Calculated properties

Within GGA-PBEsol, SnPtSe4 (P2/m, #10) (remark: doubtful: it includes the strain energy of another functional's geometry) is found to have a ΔHf of -0.40 eV per atom.
Within GGA-PBEsol, a P dopant on an O site (next to 3 Cd and 1 Zn) in MgCdZn2O4 (R3m, #160) (x_P = 25%) is found to have an a-axis length of 3.283 Å, a c lattice constant of 36.31 Å, an average distance from the impurity site to the 4 nearest atoms of 2.507 Å and a volumetric strain based on volume per atom of 9.943 %.
A neutral vacancy on the Ta sublattice in TaNbS3Se (P3m1, #156) (24-atom supercell) was studied in LDA (remark: doubtful), where its density of electronic states g(E) within roughly 0.4 eV on either side of the Fermi level equals 0.529 states/eV per atom.
LaTa3O9 (C2/m, #12) was studied in vdW-DF2 (remark: doubtful: it includes the strain energy of another functional's geometry), where its ΔHf equals -3.36 eV per atom.